{"formula": "β-Ga2O3", "sg": "C2/m, No. 12", "case": "(Be_Ga + V_O) complex, charge -1, at a 6-fold site of Ga and a 3-fold site of O, C1 but nearly Cs symmetry, local vibrational mode: the 2nd highest of 2", "xc": "PBEsol at r2SCAN's lattice", "remark": "its lab check passed, but had no case like this", "harmonic vibrational wavenumber [cm^-1]": 851}
{"formula": "low-density non-crystalline InGaZnO4 (mass density 5.24 g/cm³)", "case": "O atom (bonded to 1 In, 1 Ga and 1 Zn; 3.37 Å from the defect) at an O vacancy holding one H (charge -1; as H on metal; the missing O was bonded to 1 In, 1 Ga and 1 Zn; nearest metals Ga at 1.5 Å, Zn at 1.7 Å, In at 2.3 Å, Zn at 3.0 Å and Zn at 3.3 Å)", "xc": "r²SCAN", "remark": "such values missed their lab check; a learned potential made the glass; it may ionize in a larger cell; metals trap two of the electrons, and in HSE06 such forms are almost never as stable as charge +1", "¹⁷O C_Q [MHz]": 4.83, "asymmetry parameter of the nuclear quadrupole interaction": 0.52}
{"formula": "bare Si(100) p(2x2) slab with tilted dimers", "case": "one impact of a neutral 25 eV N atom, incident along the normal, on a line that passes 1.79 Å from Si at the top and 0.84 Å from Si 1.4 Å below the top, slab at 0 K", "xc": "r²SCAN", "remark": "not checked against measurements; not converged with the k-mesh; one trajectory, not a mean", "residual energy change of the relaxed slab with the N and everything it emitted, at rest, versus the pristine slab and the isolated projectile [eV]": 1.50}
{"formula": "Mo", "sg": "Im-3m", "case": "cleavage through a sheet of Zn on Mo sites in the (100) plane, 2.52 Zn per nm² or 1 per 4 primitive cells of the plane, neutral cell, cut between atomic planes 1.58 Å apart", "xc": "r²SCAN", "remark": "r2SCAN probably overstates the clean faces' magnetism", "rigid decohesion energy at an opening of 0.25 Å [J/m²]": 0.393, "rigid decohesion energy at an opening of 0.45 Å [J/m²]": 1.056, "rigid decohesion energy at an opening of 0.65 Å [J/m²]": 1.828, "rigid decohesion energy at an opening of 0.9 Å [J/m²]": 2.779, "rigid decohesion energy at an opening of 1.4 Å [J/m²]": 4.305, "rigid decohesion energy at an opening of 2.2 Å [J/m²]": 5.664}
{"formula": "Ta2C", "sg": "P-3m1", "case": "Ge on C's site", "xc": "r²SCAN", "q_Bader(Ge) [e]": -1.23, "μ(Ge) [Bohr magnetons]": 0, "relaxation volume ΔV_rel [Å³]": 13.5, "shortest germanium-tantalum distance [Å]": 2.38}
{"formula": "MoO2Cl2 on a clean Ge(111) slab with a (2×2) adatom–rest-atom structure", "case": "coverage 0.60 per nm², intact", "xc": "HSE06-D3//r2SCAN+rVV10", "remark": "the same calculation in r2SCAN+rVV10 missed its lab check; partly dissociated, with a bond stretched by over 18%; a bond of the surface opens", "Ead (negative values indicate attraction to the surface) [eV]": -2.02}
{"formula": "m-ZrO2", "case": "(Ca_Zr + V_O) complex, charge -1, spin 1/2, on the O site with 3 Zr at a mean 2.09 Å, about C1 symmetry", "xc": "r2SCAN on HSE06 geometries", "total calcium spin population [electrons]": 0.11, "total oxygen spin population [electrons]": 0.28, "total zirconium spin population [electrons]": 0.61}
{"formula": "non-crystalline HfAl2O5", "case": "reaction Hf-O + H2 → Hf-H + H-O of one molecule with one Hf-O bond, at one 2.07 Å bond picked for a low product, with the attacked Hf bonded to 7 O, and the leaving O to 2 Al and 1 Hf at angles of 103° and 104° to the bond", "xc": "r2SCAN+rVV10", "remark": "a learned potential made the glass; other bonds change too; the attacked bond doesn't fully break", "reaction-energy zero-point correction ΔZPE (free gas and pristine glass as reference) [eV]": 0.25}